According to DFT-PBEsol, Ti2CN (Pmmn, no. 59) has a density of states within about 0.4 eV of the Fermi level of 0.292 states/eV per atom. According to optB86b-vdW, the neutral germanium self-interstitial (Ge(i)) in ordered Sn0.25Ge0.75 (P3m1, no. 156) (36-atom host supercell) has a density of states within about 0.4 eV of the Fermi level of 0.176 states/eV per atom. According to DFT-PBE, D023 HfAl3 (I4/mmm) has a density of states within about 0.4 eV of the Fermi level of 0.277 states/eV per atom. According to WC, substitutional mercury on the gold site (Hg(Au)) (site 4 of 5) in Ag9Au5 (P3m1, no. 156) (Hg doping level: 20%) (remark: doubtful) has a density of states within about 0.4 eV of the Fermi level of 0.283 states/eV per atom. According to rSCAN, Pd6Ge2Si (P-6, no. 174) has a density of states within about 0.4 eV of the Fermi level of 0.212 states/eV per atom. According to DFT-r2SCAN, substitutional antimony on the tellurium site (Sb(Te)) in a sheet of CuTe (sublattice concentration 1/16) has a density of states within about 0.4 eV of the Fermi level of 0.338 states/eV per atom. At the LAK level, substitutional selenium on the carbon site (Se(C)) in Hf4C3N (Pm-3m, no. 221) (sublattice concentration 1/12) (remark: doubtful: the k-mesh, or the interpolation on it, may be too coarse) shows a density of states within about 0.4 eV of the Fermi level of 0.167 states/eV per atom. At the vdW-DF2 level, a neutral vacant silicon site (Va(Si)) (site 4 of 6) in Ti2TaNbSi8 (Cm, no. 8) (24-atom host supercell) shows a density of states within about 0.4 eV of the Fermi level of 0.292 states/eV per atom.